Calculated properties

r2SCAN + spin-orbit coupling predicts that C14H10O4S2 (space group C2/c) has a spin splitting of the valence band of 0.00 meV, a VB spin-splitting coefficient α of 0.00 eV Å, a spin-orbit-induced spin splitting in the conduction band of 0.00 meV and a conduction-band spin-splitting constant α of 0.00 eV Å.
r2SCAN + spin-orbit coupling predicts that rubidium silver bismuth chloride (space group I4/m) has a spin splitting of the valence band of 0.00 meV, a VB spin-splitting coefficient α of 0.00 eV Å, a spin-orbit-induced spin splitting in the conduction band of 0.00 meV and a conduction-band spin-splitting constant α of 0.00 eV Å.
r2SCAN + spin-orbit coupling gives PdCsH (space group Cmcm) a spin splitting of the valence band of 0.00 meV, a VB spin-splitting coefficient α of 0.00 eV Å, a spin-orbit-induced spin splitting in the conduction band of 0.00 meV and a conduction-band spin-splitting constant α of 0.00 eV Å.
r2SCAN + spin-orbit coupling predicts that PaBaNaO4 (space group Imma) has a spin splitting of the valence band of 0.00 meV, a VB spin-splitting coefficient α of 0.00 eV Å, a spin-orbit-induced spin splitting in the conduction band of 0.00 meV and a conduction-band spin-splitting constant α of 0.00 eV Å.
r2SCAN + spin-orbit coupling predicts that CdSb2 (space group P4_32_12) has a spin splitting of the valence band of 19 meV and a spin-orbit-induced spin splitting in the conduction band of 0.00 meV.
r2SCAN + spin-orbit coupling predicts that ThLi5P3 (space group Cmcm) has a spin splitting of the valence band of 0.00 meV, a VB spin-splitting coefficient α of 0.00 eV Å, a spin-orbit-induced spin splitting in the conduction band of 0.00 meV and a conduction-band spin-splitting constant α of 0.00 eV Å.
r2SCAN + spin-orbit coupling gives GaTl4Br5 (space group I4/mmm) a spin splitting of the valence band of 0.00 meV, a VB spin-splitting coefficient α of 0.00 eV Å, a spin-orbit-induced spin splitting in the conduction band of 0.00 meV and a conduction-band spin-splitting constant α of 0.00 eV Å.
r2SCAN + spin-orbit coupling predicts that Li2NaSb3S6 (space group C2/m) has a spin splitting of the valence band of 0.00 meV, a VB spin-splitting coefficient α of 0.00 eV Å, a spin-orbit-induced spin splitting in the conduction band of 0.00 meV and a conduction-band spin-splitting constant α of 0.00 eV Å.
r2SCAN + spin-orbit coupling gives Zr3YF15 (space group C2/c) a spin splitting of the valence band of 0.00 meV, a VB spin-splitting coefficient α of 0.00 eV Å, a spin-orbit-induced spin splitting in the conduction band of 0.00 meV and a conduction-band spin-splitting constant α of 0.00 eV Å.
r2SCAN + spin-orbit coupling gives C30H28O4S4 (space group P-1) a spin splitting of the valence band of 0.00 meV, a VB spin-splitting coefficient α of 0.00 eV Å, a spin-orbit-induced spin splitting in the conduction band of 0.00 meV and a conduction-band spin-splitting constant α of 0.00 eV Å.
r2SCAN + spin-orbit coupling gives NaRb2AsCl6 (space group I4/m) a spin splitting of the valence band of 0.00 meV, a VB spin-splitting coefficient α of 0.00 eV Å, a spin-orbit-induced spin splitting in the conduction band of 0.00 meV and a conduction-band spin-splitting constant α of 0.00 eV Å.
r2SCAN + spin-orbit coupling gives Ca2TeF2 (space group I4/mmm) a spin splitting of the valence band of 0.00 meV, a VB spin-splitting coefficient α of 0.00 eV Å, a spin-orbit-induced spin splitting in the conduction band of 0.00 meV and a conduction-band spin-splitting constant α of 0.00 eV Å.